Computed values

r2SCAN+rVV10 gives W2TeSe3 [Pm, no. 6] a bulk modulus of 45 GPa.